Compound  Space group  Theory  CIELAB lightness L*  Colour parameter a*  Yellowness (b*)  C*
orthorhombic Ti2AgAu  Pmma  r2SCAN meta-GGA  82  -2  13  13
tetragonal Ba2CuZn3Sn4  P-4m2  r2SCAN meta-GGA  77  -1  -4  4
Pt6B  Fddd  r2SCAN meta-GGA  84  1  7  7
trigonal divanadium carbide  P-3m1  r2SCAN meta-GGA  81  -3  4  4